Calculated properties

the reaction Mo((CH3)3CN)2(N(CH3)2)2* → Mo(CH3C(CH2)(CH3)N)((CH3)3CN)(N(CH3)2)2* + H* on Mo(321) precovered with 3.0 N(CH3)2 per nm² (simulation cell of 1.67 nm² in the surface plane) was studied in r2SCAN+rVV10//rev-vdW-DF2 (remark: the same calculation in rev-vdW-DF2 missed its lab check on clean surfaces' barriers; the program warned about an electronic state; an adsorbed state may be short-lived; the top lies below the separated reactants or products), where its intrinsic activation energy of the surface step, from the adsorbed reactant equals -0.09 eV.